- formation of cyclo[CH(SiI)CHCHCHCH]* and I* from cyclo[CH(SiI2)CHCHCHCH]* on the CoSi2(110) facet with Co/Si termination: optB88-vdW//rev-vdW-DF2 (remark: not checked against measurements) ΔE of reaction with adsorbates at infinite separation -0.02 eV
- P at the Mo(110)/N-terminated wurtzite AlN(000-1) coincidence interface, substitution at the most compressed Mo site, coverage one solute per 0.84 nm², 6 and 5 surface cells matched, relative rotation 19.5°, AlN strained 1.4% and -0.6%: r²SCAN (remark: not checked against measurements; an idealized interface, with no sites tried inside the AlN) segregation energy relative to a substitutional site in bulk Mo (negative = favorable segregation) -0.99 eV
- gas-phase TS for protolytic formation of SnH4 from SnH3Cl and H2 with release of HCl, on the singlet potential energy surface: ωB97X-D3(BJ) distance between the Sn and Cl atoms of the bond being broken 2.79 Å, Sn–Cl Mayer BO (bond being broken) 0.44, scissile H–H bond length 0.93 Å, breaking-bond H-H bond order (Mayer) 0.47, length of the forming Sn–H bond 1.96 Å, Mayer bond index for the forming Sn-H bond 0.40
- β-ZrF4(100) with one ZrF4 adunit, reaction Zr* + F* + CF3COOH(g) → Zr(CF3COO)* + HF(g) at the added Zr atom (originally bonded to 6 F), lateral cell area of 1.54 nm²: HSE06-D3(BJ)//r²SCAN+rVV10 (remark: not checked against measurements) reaction energy of ligand uptake -0.41 eV
- polar orthorhombic (Pca21) Hf0.5Zr0.5O2 with Sc on 6.25% of the cation sites and Cl on 3.12% of the anion sites, stress-free, one quasi-random Hf15Zr15Sc2O62Cl2 cell: DFT-LDA (remark: not checked against measurements) ⟨ε∞⟩ 5.38
- amorphous gallium-zinc oxide (2:1 Ga:Zn), O atom (neighbours Ga at 1.85 Å (which has 4 O), Zn at 1.87 Å (4 O), Zn at 1.95 Å (4 O); 3.83 Å from the defect) at an O vacancy with one H 4.1 Å away (charge -1; as H on metal; the missing O was bonded to 2 Ga and 1 Zn; the metals nearest to the vacant site are Zn at 1.3 Å, Ga at 1.4 Å, Ga at 2.5 Å, Ga at 3.3 Å and Ga at 3.7 Å): r²SCAN (remark: not checked against measurements; a learned potential made the glass; metals trap two of the electrons; includes a lasting rearrangement of the glass; without the cell's charged background, about 0.2 eV higher per unit of positive charge; with the core hole its sign may differ) O 1s XPS binding energy shift (initial-state approximation) referenced to the mean of all O sites in the defect-free film -0.76 eV, initial-state contribution to the O 1s binding energy shift, referenced to the same atom with no defect present -0.83 eV
- gas-phase silylation Ir(hfac)(CO)2 + SiH4 → Ir(SiH3)(CO)2 + Hhfac, Hhfac: hexafluoroacetylacetone (enol), hfac: hexafluoroacetylacetonate: PBE0-D3(BJ)//ωB97X-D3(BJ) (remark: not checked against measurements) singlet TS enthalpy at 298 K with respect to the isolated reactants (step 2 of 2) 61.7 kJ mol⁻¹
- SiH3Cl/Mo3Si(110) (Si termination, PF3 precoverage 3.7 nm⁻²), simulation cell of 1.35 nm² in the surface plane: rev-vdW-DF2 (remark: the layer rearranges into a higher form than its reference, and a lower one may exist) shortest Si–Mo bond length between adsorbate and surface 2.59 Å, shortest bond from adsorbate Si to surface Si 2.71 Å, shortest H–Mo bond length between adsorbate and surface 1.81 Å, longest Si-H bond length in the adsorbate 1.71 Å, d_Si–Cl of the adsorbed species 2.10 Å
- rhombohedral BaTiO3 (R3m), La on Ba's site: DD-RSH-CAM (remark: a further charge may be stable; this method missed its lab check) highest thermodynamically stable charge state 1 e, lowest value of q among the stable charge states 0.00 e
- am-In2O3, O atom (neighbours In at 2.10 Å (which has 5 O), In at 2.16 Å (6 O), In at 2.19 Å (6 O)), 1 eV broadening applied, energies calibrated with the experimental ZnO peak, for defect-free quenched realization 2 after reorganising to a lower-energy structure: LAK with a full core hole on r²SCAN geometries (remark: such values missed their lab check; a learned potential made the glass) rising-edge energy at 0.25 Mb in the O K-edge absorption spectrum 530.79 eV, spectral centroid Ec of the oxygen K-edge absorption in the range 528 to 548 eV 538.09 eV, O K-edge XAS peak position (1st of 2 peaks) 533.3 eV, E_peak (O K-edge XAS, 2nd of 2 peaks) 536.7 eV
- diffusion of the interstitial C along the Σ9 (221)[1-10] symmetric tilt grain boundary in CsCl-type RuAl: r²SCAN (remark: not checked against measurements) barrier height for diffusive migration along [1-10] 1.34 eV, barrier height for diffusive migration along [11-4] 2.12 eV, lowest-direction migration energy relative to bulk -0.38 eV, migration barrier in the easiest direction minus the bulk's, plus the segregation energy -1.35 eV
- wurtzite AlN (P63mc, hexagonal), substitutional magnesium on the aluminum site adjacent to substitutional germanium on the aluminum site, charge -1, spin 1/2, about C1 symmetry, nucleus: Al with 4 N at 1.86 to 1.91 Å, 3.15 Å from the atom with the most spin: r²SCAN on HSE06 geometries (remark: this charge is never the stable one) quadrupole coupling constant CQ(²⁷Al) 2.34 MHz, spin density integrated over the atom's Voronoi cell 0.009 electrons
- surface reaction CF3C(O)2CC(CF3)O_ads → CF3C(O)CC(CF3)O_ads + O_ads on single-crystal Rh(100): rev-vdW-DF2 stretched C-O bond length in the TS geometry (bond breaking) 2.04 Å, transition-state imaginary-mode wavenumber with immobile slab atoms, sign dropped 213 cm-1, net adsorbate charge at the transition state from Bader analysis -1.60 e, zero-point energy correction to the forward activation energy -0.03 eV
- Cu3Pt (Pm-3m), cleavage on the (100) plane, L12 structure, cut between atomic planes 1.84 Å apart, with Cu and Pt outermost on one side and Cu on the other: r²SCAN cleavage stress σ at an opening of 1.4 Å (unrelaxed) 14.2 GPa, cleavage stress σ at an opening of 1.9 Å (unrelaxed) 7.58 GPa, cleavage stress σ at an opening of 2.6 Å (unrelaxed) 3.09 GPa, cleavage stress σ at an opening of 3.6 Å (unrelaxed) 0.75 GPa
- amorphous In-Ga-Zn-O (In:Ga:Zn = 3:2:1), O atom (bonded to 2 In and 1 Ga at 1.84 to 2.10 Å), non-defective cell, melt-quench realization 4: HSE06 on r²SCAN geometries (remark: such values missed their lab check; a learned potential made the glass; the sign means little, as η is near 1) ¹⁷O quadrupolar coupling constant C_Q 4.69 MHz
- CuCl(110), reaction Cu* + Cl* + Hdmae(g) → Cu(dmae)* + HCl(g) (dmae = 2-dimethylaminoethoxide) at a top Cu atom (originally bonded to 3 Cl), 1.60 nm² cell: r²SCAN+rVV10 (remark: not checked against measurements; the whole slab distorted, so it may not be the real surface) reaction energy of ligand uptake 0.18 eV
- interphase-boundary diffusion of B along coincidence-matched Mo(110)/β-Si3N4(0001), 15:2 heterointerface supercell, azimuthal angle 19.5°, misfit strain of 3.6% and 1.5% accommodated in Si3N4: r²SCAN (remark: this method missed its lab check; an idealized interface; some host atoms leave their sites in the lowest form) Q = E_f + Em along [-111] (E_f = 0 if no defect must form) 2.25 eV, Q = E_f + Em along [1-12] (E_f = 0 if no defect must form) 1.97 eV, activation energy difference relative to bulk diffusion, along the easiest direction 0.68 eV, minimum Qgb plus segregation energy, relative to lattice diffusion -1.48 eV
- the Si vacancy on Si-terminated C49 TiSi2(021), top atoms shifted to the lowest form found in the cut's own cell: GGA-PBEsol (remark: not checked against measurements; its lowest form is 2 × Si vacancy plus Si adatom; may depend on the cell's size; uses lower magnetic states in which it wasn't relaxed) E_f^eff at 300 °C (relative to stoichiometric bulk) 0.18 eV
- ScAl (Pm-3m, cubic), ruthenium diffusing by the vacancy mechanism, starting from an Ru_Sc–V_Sc pair, whose minimum-energy arrangement puts Ru on the Al sublattice: r²SCAN (remark: not checked against measurements; may not be converged with the cell's size; the host rearranges differently round the pair and the lone vacancy) vacancy–solute binding energy, positive for attraction 0.24 eV
- Ge–Ge bond rupture on OH⁻ attack in aqueous medium (germanium represented by the cluster Ge(GeH3)(OH)2–GeH3), no further explicit waters, etchant at 1 mol/L, associative path: LC-ωPBE-D3(BJ)/SMD//B3LYP-D4 (remark: this method missed its lab check; with so few waters the separated reactants lie too high, so the etchant seems too reactive) G(reactant complex) − G(separated reactants) at 25 °C -21.8 kJ mol⁻¹, ΔG_TS1 referenced to the separate reactants (Ge–O bond making and H transfer, T = 25 °C) 12.5 kJ mol⁻¹, relative free energy ΔG of the adduct IM1 at 25 °C (separated reactants taken as zero) -8.0 kJ mol⁻¹, G_rel of the second TS (Ge–Ge bond rupture, 25 °C, zero at the isolated reactants) 15.6 kJ mol⁻¹, G(INT2) − G(separated reactants) at 25 °C (bond broken, new group on the center) 6.6 kJ mol⁻¹, ΔG‡ for H transfer via TS3 measured from the separated reactants at 25 °C 33.2 kJ mol⁻¹
- PtSSe/PtS2 heterobilayer (top/bottom) in AbC/AcB stacking, upper layer Se-Pt-S bottom to top, stacking order: bottom → top, anions: uppercase, in-plane lattices: strained to match: HSE06 on r²SCAN+rVV10 geometries (remark: not checked against measurements) valence band maximum with respect to the top-side vacuum level, at 0.23 of the Γ→K distance -6.786 eV, projected weight of the highest-energy valence band state on layer 1 from the bottom 37 %, projected weight of the highest-energy valence band state on layer 2 from the bottom 63 %, E_CBM − E_vac(top) at 0.50 of the way from Γ to M -5.052 eV, contribution of layer 1 from the bottom to the conduction band minimum 78 %, contribution of layer 2 from the bottom to the conduction band minimum 22 %
- the aqueous cleavage of the Si-Si bond of SiHF-Si on an edge of a ten-atom cage cut from silicon and capped with H, as on a (100) face (a cluster model of silicon) by water (helped by NH3), 3 further explicit waters, etchant at 1 mol/L, associative path: r²SCAN-D4/SMD//B3LYP-D4 (remark: this method missed its lab check) effective activation Gibbs energy at 25 °C (maximum rise above the lowest preceding minimum, reactants included) 27.9 kJ mol⁻¹, per-bond log10 TST rate (rate in s⁻¹) for 1 M etchant at T = 25 °C 7.9
- gas-phase dissociative ionization e⁻ + Pd(NH2)(hfac) → Pd(NH2)⁺ + hfac + 2 e⁻, hfac: hexafluoroacetylacetonato: PBE0-D3(BJ)//ωB97X-D3(BJ) (remark: not checked against measurements) reaction threshold energy from thermochemistry at 0 K 10.90 eV
- m-HfO2 (-111) slab in vacuum (P21/c, 6 cation layers), 2 H2O per face per 44 Å² cell, 2 Gd_Hf and 1 O vacancy, second-layer cation dopants: one-shot HSE06 on r²SCAN+rVV10 orbitals and geometries (remark: not checked against measurements) dissolution energy of bixbyite Gd2O3 with displaced host cations forming monoclinic HfO2 0.528 eV per Gd